DFT results

At the PBEsol level, a C atom occupying a Te lattice site in sphalerite zinc telluride (in the q = -2 charge state) shows an on-site IFC of C (isotropic) of 14.7 eV/Å².
According to r2SCAN, C on N's site in β-Si3N4 (P63/m) (2c (on the threefold axis) N site, charge +1, C relaxed off the site) has an on-site force constant of C along the softest direction of 12.2 eV/Å², a middle eigenvalue of the on-site force-constant matrix of C of 29.7 eV/Å² and a C self-force constant along the stiffest principal axis of 29.7 eV/Å².